Calculated properties

| crystal | symmetry | theory | remark | Debye temperature (elastic) [K] |
|---|---|---|---|---|
| AsB4P2Sb | R3m, rhombohedral | DFT-PBEsol | - | 712.0 |
| AlCd2NaS4 | I-42m, tetragonal | DFT-PBEsol | - | 243.3 |
| AgCr2O8Sc | I-4m2, tetragonal | DFT-PBEsol | - | 380.4 |
| GePdSiZr | Pmn21, orthorhombic | DFT-PBEsol | - | 306.9 |
| S2Sc3Se2 | C2/m, monoclinic | DFT-PBEsol | - | 404.2 |
| Hf3MoN4 | Pmm2, orthorhombic | DFT-PBEsol | - | 529.0 |
| InFeB2O6 | R-3 | DFT-PBEsol | not the ground state | 627.6 |
| Cd5MgS4Te2 | Pmm2 | PET-OMAD-S (machine-learned potential) | - | 195.8 |
| chalcopyrite MgSb2Sn | - | DFT-r2SCAN | - | 204.5 |
| Na3S2Se2V | Cmm2, orthorhombic | DFT-PBEsol | - | 133.0 |
| Au3Zn | P4/mmm | vdW-DF-cx | - | 132.4 |
| AlAsGa2P2 | Cm, monoclinic | PET-OMAD-S (machine-learned potential) | - | 387.1 |
| AgBa2O3 | Immm, orthorhombic | DFT-PBEsol | - | 310.6 |
| ordered In0.75Al0.25P0.25Sb0.75 | Amm2, orthorhombic | PET-MAD-S 1.6 (machine-learned potential) | - | 220.2 |
| AuF5Sr | P-1, triclinic | DFT-HSE06 | - | 184.0 |
| ordered LaAgSb0.5P0.5 | P-6m2, hexagonal | DFT-PBEsol | - | 259.5 |
| MgCd2Zn3Se6 | P3m1 | DFT-PBEsol | - | 225.4 |
| B2Ba2CaSe6 | C2/m, monoclinic | DFT-PBEsol | - | 190.2 |
| GePt5 | C2/m, monoclinic | DFT-PBEsol | - | 210.5 |
| Sc2GeS | R-3m | DFT-PBEsol | - | 390.1 |
| NaHfS2 | R-3m | DFT-HSE06 | - | 333.1 |
| Al2AsGaN2 | I-4m2, tetragonal | DFT-PBEsol | - | 489.8 |
| ordered AgI0.75Cl0.25 | Pm-3m, cubic | GFN1-xTB (tight binding) | - | 168.6 |
| F6PdRa | R-3m, rhombohedral | DFT-PBEsol | - | 248.7 |